First-principles data

(100) K₃Na₂SiP₃ surface (#64) by r²SCAN => surface formation energy 0.34 J m⁻²
(10-14) AlVO₃ surface (#148) by r²SCAN => surface formation energy 1.66 J m⁻²
(001) LaNdMn₂As₂Te₂ surface (#11) by r2SCAN+rVV10 => surface formation energy 0.46 J m⁻²
(112) Cu₃AlTe₄ surface (#121) by r2SCAN+rVV10 => surface formation energy 0.49 J m⁻²
(221) CaCO₃ surface (#20) by r²SCAN (remark: may be polar) => surface formation energy 0.29 J m⁻² [measured: CaCO3 (R-3c): surface energy 0.23 J/m² (single crystal, solid-vapour)]
(100) ordered Mg₀.₅Zn₀.₅Mn surface (#225) by r²SCAN => surface formation energy 1.14 J m⁻²
CuAu3TeSe (R3m), (10-14) surface by r2SCAN+rVV10 (remark: perhaps lowered by a distortion) => surface formation energy 0.51 J m⁻²
(10-14) NdFeO₃ surface (#167) by r2SCAN+U => surface formation energy 1.16 J m⁻²
(001) Ti₇Mn₈Sn₅ surface (#87) by r²SCAN => surface formation energy 1.45 J m⁻²
(20-21) Hf₂Mn₃Si surface (#194) by r²SCAN => surface formation energy 2.22 J m⁻²
(110) ReTe₂Cl₁₂ surface (#2) by r2SCAN+rVV10 => surface formation energy 0.21 J m⁻²
(001) AsCl₅ surface (#129) by r2SCAN+rVV10 (remark: perhaps lowered by a distortion) => surface formation energy 0.12 J m⁻²
(211) zinc-blende BP surface by r²SCAN (remark: may be polar) => surface formation energy 2.45 J m⁻²
Sr2AuBi (Fm-3m), (331) surface by r2SCAN+rVV10 => surface formation energy 0.67 J m⁻²
AlTiMo3N6 (P6322), (0001) surface by PBEsol => surface formation energy 1.94 J m⁻²
(21-31) Ac₄AgGeP₃ surface (#160) by r2SCAN+rVV10 => surface formation energy 0.82 J m⁻²
(0001) BaBe₃O₄ surface (#190) by r²SCAN => surface formation energy 0.76 J m⁻²
(11-20) Li₃YMn₂Zr₂N₆ surface (#156) by r²SCAN => surface formation energy 1.59 J m⁻²
Na3MoN3 (C2/m), (110) surface by r²SCAN => surface formation energy 0.59 J m⁻²
(211) Be₃Zr₂O₇ surface (#113) by r²SCAN => surface formation energy 1.44 J m⁻²
(11-20) Nb₃Mn₃BeSi₂ surface (#189) by r²SCAN => surface formation energy 2.50 J m⁻²
(10-11) TbPtIn surface (#189) by r²SCAN => surface formation energy 1.27 J m⁻²
(010) YBiO₄ surface (#13) by r²SCAN => surface formation energy 1.03 J m⁻²
Cu2ZnCr8TiS16 (P-4m2), (110) surface by r²SCAN => surface formation energy 0.64 J m⁻²
(010) CuFeSi₂N₄ surface (#7) by r2SCAN+rVV10 => surface formation energy 2.13 J m⁻²
(101) FeNi₄ surface (#87) by r²SCAN => surface formation energy 2.59 J m⁻²
(001) TaOs₈C surface (#63) by r²SCAN => surface formation energy 2.81 J m⁻²
(102) paramontroseite VO₂ surface by r²SCAN => surface formation energy 0.61 J m⁻²
(101) gamma-NaAlO₂ surface by r2SCAN+rVV10 => surface formation energy 1.49 J m⁻²
Li3CaCuTe3 (R3m), (0001) surface by r2SCAN+rVV10 => surface formation energy 0.32 J m⁻²
(10-10) MgAlNbWN₄ surface (#156) by r²SCAN (remark: may be polar) => surface formation energy 2.31 J m⁻²
(100) Re₃Al surface (#223) by PBEsol => surface formation energy 2.40 J m⁻²